Calculated properties

## tetragonal Ga7Se10 (space group I-4, No. 82)
r²SCAN+rVV10 results
mean atomic volume: 24.9 Å^3/atom

## hexagonal Sc2SiS (space group P6_3/mmc, No. 194)
PBEsol results
mean atomic volume: 18.6 Å^3/atom

## rhombohedral TaWC2 (space group R-3m, No. 166)
r²SCAN results
E_f: -0.20 eV per atom

## monoclinic La5YIr3 (space group Cm, No. 8)
r²SCAN results
E_f: -0.68 eV per atom

## B1 MgS
r²SCAN+rVV10 results
B0: 82 GPa
lab value: bulk modulus = 78.9 GPa

## CaYZn4 (space group Imm2)
r²SCAN results
E_f: -0.38 eV per atom

## double perovskite Ba2ScTaO6 (space group Fm-3m), (110) surface
r²SCAN results
specific surface energy: 1.48 J m-2

## Ca6NiCu5As6 (space group P-62m)
HSE06 results
E_f: -0.92 eV per atom